First-principles data

Within WC, ZrRuTe (space group No. 216) is found to have a directionally averaged hole effective mass (harmonic mean) of 0.720 mₑ, a Voigt–Reuss–Hill shear modulus of 65.51 GPa, a Hill-averaged Young's modulus of 172.2 GPa, an elastic stiffness constant C11 of 248.6 GPa and an elastic stiffness constant C12 of 107.0 GPa.

Within DFT (PBEsol), Rb₂SrCd₂S₄ (space group No. 12) is found to have a directionally averaged hole effective mass (harmonic mean) of 1.048 mₑ, a Voigt–Reuss–Hill shear modulus of 14.47 GPa, a Hill-averaged Young's modulus of 36.70 GPa, a ν_VRH of 0.268 and a polycrystalline longitudinal sound velocity of 3.359 km s⁻¹.

Li2MgSiSe3S (space group P1) was studied in r2SCAN meta-GGA, where its directionally averaged hole effective mass (harmonic mean) equals 1.133 mₑ.

Within DFT (PBEsol), KHI2 (space group P63/mmc) is found to have a directionally averaged hole effective mass (harmonic mean) of 1.049 mₑ, a Voigt–Reuss–Hill shear modulus of 1.31 GPa, a Hill-averaged Young's modulus of 3.74 GPa, an elastic stiffness constant C11 of 8.46 GPa, an elastic stiffness constant C12 of 6.23 GPa and an elastic stiffness constant C13 of 7.75 GPa.

InAl₆P₆As (space group No. 160) was studied in r2SCAN meta-GGA, where its directionally averaged hole effective mass (harmonic mean) equals 0.410 mₑ.

LiScNiSn (space group No. 216) was studied in mBEEF, where its directionally averaged hole effective mass (harmonic mean) equals 0.334 mₑ.

Mg₂CdHgSSe₃ (space group No. 38) was studied in SG4, where its directionally averaged hole effective mass (harmonic mean) equals 0.297 mₑ, its Voigt–Reuss–Hill shear modulus equals 14.58 GPa, its Hill-averaged Young's modulus equals 39.94 GPa, its highest zone-center phonon frequency of the computed cell equals 326.8 1/cm, its mixing energy relative to Cd₃HgSSe₃ and Mg₃HgSSe₃ in the Amm2 structure equals -1.921 meV atom⁻¹ and its ν_VRH equals 0.370.

Within r²SCAN+D4, LiBeAs (space group P63mc) is found to have a directionally averaged hole effective mass (harmonic mean) of 0.231 mₑ.

Sr2SH2 (space group P-3m1) was studied in rSCAN, where its directionally averaged hole effective mass (harmonic mean) equals 0.584 mₑ.

Within HSE06 hybrid DFT, AlGa3Sb3As (space group Pm) is found to have a directionally averaged hole effective mass (harmonic mean) of 0.129 mₑ.

Sr₃AsSb (space group No. 59) was studied in r2SCAN meta-GGA, where its directionally averaged hole effective mass (harmonic mean) equals 0.934 mₑ.

Within r²SCAN+D3(BJ), InGaTe₂S (space group No. 8) is found to have a directionally averaged hole effective mass (harmonic mean) of 0.395 mₑ, a highest zone-center phonon frequency of the computed cell of 319.8 1/cm and a mixing energy relative to InGaS₃ and InGaTe₃ in the Cmc21 structure of 61.23 meV atom⁻¹.

InBi2AsTa4O16 (space group P1) was studied in r2SCAN meta-GGA (remark: doubtful), where its directionally averaged hole effective mass (harmonic mean) equals 3.501 mₑ.

CdHg₂ZnTe₄ (space group No. 115) was studied in r2SCAN meta-GGA, where its directionally averaged hole effective mass (harmonic mean) equals 0.083 mₑ.

Within DFT (PBEsol), MgZnHg2O4 (space group P-1) is found to have a directionally averaged hole effective mass (harmonic mean) of 1.169 mₑ, a Voigt–Reuss–Hill shear modulus of 34.48 GPa, a Hill-averaged Young's modulus of 92.43 GPa, a highest zone-center phonon frequency of the computed cell of 621.4 1/cm, a mixing energy relative to MgHgO₂ and ZnHgO₂ in the C2/c structure of 0.257 meV atom⁻¹ and a ν_VRH of 0.340.

Within DFT (PBEsol), Zn₂SnSiO₆ (space group No. 146) is found to have a directionally averaged hole effective mass (harmonic mean) of 2.109 mₑ, a Voigt–Reuss–Hill shear modulus of 46.01 GPa, a Hill-averaged Young's modulus of 126.2 GPa, an elastic stiffness constant C11 of 338.9 GPa and an elastic stiffness constant C12 of 150.9 GPa.

Within DFT (PBEsol), Ga₂SSe₂ (space group No. 109) is found to have a directionally averaged hole effective mass (harmonic mean) of 0.382 mₑ, a Voigt–Reuss–Hill shear modulus of 11.20 GPa, a Hill-averaged Young's modulus of 29.54 GPa, an elastic stiffness constant C11 of 72.66 GPa, an elastic stiffness constant C12 of 13.56 GPa and an elastic stiffness constant C13 of 8.75 GPa.

Al2AsSbO8 (space group Cmmm) was studied in DFT-LDA, where its directionally averaged hole effective mass (harmonic mean) equals 1.263 mₑ, its Voigt–Reuss–Hill shear modulus equals 141.4 GPa, its Hill-averaged Young's modulus equals 353.0 GPa, its ν_VRH equals 0.248 and its polycrystalline longitudinal sound velocity equals 8.693 km s⁻¹.

AlInV2O8 (space group C2/m) was studied in DFT-LDA (remark: doubtful), where its directionally averaged hole effective mass (harmonic mean) equals 1.929 mₑ.

Within rSCAN, Rb₂PdH₆ (space group No. 225) (remark: doubtful) is found to have a directionally averaged hole effective mass (harmonic mean) of 3.911 mₑ.

Within DFT (PBEsol), K₄AuCl₃ (space group No. 221) is found to have a directionally averaged hole effective mass (harmonic mean) of 3.627 mₑ, a Voigt–Reuss–Hill shear modulus of 8.60 GPa, a Hill-averaged Young's modulus of 21.98 GPa, an elastic stiffness constant C11 of 38.82 GPa and an elastic stiffness constant C12 of 5.34 GPa.

Sn3Te2I2 (space group C2/m) was studied in r²SCAN+rVV10, where its directionally averaged hole effective mass (harmonic mean) equals 0.148 mₑ.

Within AK13, Au₃VTe₄ (space group No. 215) is found to have a directionally averaged hole effective mass (harmonic mean) of 0.410 mₑ.

BeMg₃Se₄ (space group No. 121) was studied in TASK, where its directionally averaged hole effective mass (harmonic mean) equals 0.624 mₑ.